{"compound": "Ta₃N₅", "space_group": "Imm2, no. 44", "system": "biaxially strained by -1.5% in the (001) plane", "method": "GLLB-SC", "harmonic average of the effective mass of holes over crystal directions [m0]": 0.508}
{"compound": "TiSiC₂", "space_group": "P3m1, no. 156", "method": "WC", "harmonic average of the effective mass of holes over crystal directions [m0]": 0.688}
{"compound": "YInGa₂Al₂P₆", "space_group": "Cm, no. 8", "method": "GGA-PBEsol", "harmonic average of the effective mass of holes over crystal directions [m0]": 0.787}
{"compound": "Si2GeN4", "space_group": "P21/m", "system": "-2% uniaxial strain along [100]", "method": "LDA", "harmonic average of the effective mass of holes over crystal directions [m0]": 1.101, "energy relative to the unstrained structure [meV per atom]": 3.583, "σ_uniaxial (tensile > 0) [GPa]": -5.101}
{"compound": "PbFCl-type BiOBr", "method": "LDA", "harmonic average of the effective mass of holes over crystal directions [m0]": 0.884}
{"compound": "LaHfNO₂", "space_group": "Pmma, no. 51", "system": "under 9 GPa pressure", "method": "r²SCAN", "harmonic average of the effective mass of holes over crystal directions [m0]": 0.619}
{"compound": "PbZrO₃", "space_group": "Amm2, no. 38", "method": "r²SCAN", "harmonic average of the effective mass of holes over crystal directions [m0]": 0.621}
{"compound": "Ga₂Al₂SbAs₃", "space_group": "Cm, no. 8", "method": "GGA-PBE", "harmonic average of the effective mass of holes over crystal directions [m0]": 0.097}
{"compound": "CdMg₇S₆Te₂", "space_group": "P3m1, no. 156", "method": "LDA", "harmonic average of the effective mass of holes over crystal directions [m0]": 0.454}
{"compound": "InGaN₂", "space_group": "Cm, no. 8", "system": "+1.5% uniaxial deformation along [010]", "method": "GGA-PBE", "harmonic average of the effective mass of holes over crystal directions [m0]": 0.157, "energy relative to the unstrained structure [meV per atom]": 1.805, "σ_uniaxial (tensile > 0) [GPa]": 2.854}
{"compound": "Zr2Si2SO7", "space_group": "Cm", "method": "GGA-PBE", "remark": "doubtful", "harmonic average of the effective mass of holes over crystal directions [m0]": 1.700}
{"compound": "MgZn5S6", "space_group": "P3m1", "method": "GGA-PBEsol", "harmonic average of the effective mass of holes over crystal directions [m0]": 0.469}
{"compound": "Ge₂N₂O", "space_group": "Cc, no. 9", "system": "ε = +1% along [010], all other strain components zero", "method": "GGA-PBEsol", "harmonic average of the effective mass of holes over crystal directions [m0]": 1.797}
{"compound": "GeSi₂", "space_group": "P3̄m1, no. 164", "method": "GGA-PBE", "harmonic average of the effective mass of holes over crystal directions [m0]": 0.180}
{"compound": "NaNbN₂", "space_group": "R3̄m, no. 166", "system": "biaxially strained by +3% in the (0001) plane", "method": "SCAN", "harmonic average of the effective mass of holes over crystal directions [m0]": 0.303, "energy relative to the unstrained structure [meV per atom]": 28.23, "avg. in-plane stress (+ = tension) [GPa]": 12.68}
{"compound": "HfSnSSe₃", "space_group": "P3m1, no. 156", "method": "LDA", "remark": "doubtful: the gap is so narrow that the bands may be inverted", "harmonic average of the effective mass of holes over crystal directions [m0]": 0.270}